Task: estimate the DD-PBE0 on HSE06 geometries result for a complex of substitutional silicon on the boron site and a boron antisite on the nitrogen site (Si_{B}–B_{N}) in h-boron nitride (P6₃/mmc) (at the measured lattice, charge 0, spin 1/2, about Cs symmetry, nucleus: N with 3 B at 1.44 to 1.45 Å, 2.92 Å from the atom with the most spin, mean of 2 alike).
Answer: isotropic hyperfine parameter A_iso of ¹⁴N 6.64 MHz, nitrogen-14 anisotropic hyperfine parameter (A∥ − a)/2 1.80 MHz, e²Qq/h (¹⁴N) -0.11 MHz and spin density integrated over the atom's Voronoi cell 0.035 electrons

Task: estimate the DD-PBE0 on HSE06 geometries result for substitutional tantalum on the gallium site (Ta_{Ga}) in wurtzite gallium mononitride (charge +1, spin 1/2, about Cs symmetry, nucleus: N with 3 Ga at 1.97 to 1.98 Å and 1 Ta at 2.02 Å, 2.02 Å from the atom with the most spin).
Answer: isotropic hyperfine parameter A_iso of ¹⁴N -3.05 MHz, nitrogen-14 anisotropic hyperfine parameter (A∥ − a)/2 1.59 MHz, e²Qq/h (¹⁴N) -1.09 MHz and spin density integrated over the atom's Voronoi cell 0.046 electrons

Task: estimate the PBEsol on HSE06 geometries result for Zn on Al's site next to interstitial H in wurtzite AlN (P63mc) (charge +1, spin 1/2, about Cs symmetry, nucleus: N with 3 Al at 1.90 to 1.94 Å and 1 Zn at 2.04 Å, with the most spin).
Answer: isotropic hyperfine parameter A_iso of ¹⁴N 6.70 MHz, nitrogen-14 anisotropic hyperfine parameter (A∥ − a)/2 14.0 MHz, e²Qq/h (¹⁴N) 3.12 MHz and spin density integrated over the atom's Voronoi cell 0.296 electrons